Simulation summary

We ran GGA-PBEsol on L12 AlFe3 (space group Pm-3m) and found that its lattice constant a is 3.599 Å, its density is 6.929 g/cm³ and its mean distance to the nearest neighbour is 2.545 Å. When AlFe3 (Fm-3m) is measured, the density is 6.72 g/cm³.

We ran r²SCAN on ScAlN2 (space group Cm) (+3% uniaxial strain along [001]) and found that its lattice constant a is 5.801 Å, its lattice constant b is 9.987 Å, its lattice constant c is 5.076 Å, its density is 3.386 g/cm³, its mean distance to the nearest neighbour is 1.941 Å and its shortest distance from Sc to its first shell of neighbours is 2.065 Å.

When Dy₂MnSbO₇ (space group Imma) is calculated with PBE+U, the lattice constant a is 7.125 Å, the lattice constant b is 7.475 Å and the lattice constant c is 10.34 Å.

When Cu2GaAlO4 (space group C2/m) (-1% biaxial strain in the (001) plane) is calculated with GGA-PBE, the lattice constant a is 11.49 Å, the lattice constant b is 2.916 Å, the lattice constant c is 5.147 Å, the density is 5.592 g/cm³, the mean distance to the nearest neighbour is 1.886 Å and the shortest distance from Ga to its first shell of neighbours is 1.988 Å.